Simulation summary

crystal, case, theory, remark, "ΔG‡(25 °C, largest rise from reactants or any earlier minimum) [kJ/mol]"
"aqueous Si–Ge hydrolysis (cluster: SiH(GeH3)2-GeH3, model for: SiGe, reagent: H2O, assisting species: NH3)", "extra explicit waters: 3, etchant: 1 M, mechanism: associative, path: alternative to the lowest found", ωB97M-V/SMD//B3LYP-D4, "this method missed its lab check; rough, as a constrained structure stands in for a saddle; a structure keeps a stray imaginary mode; ωB97M-V's barriers for Ge and SiGe are far above those from measured etch rates", 84.3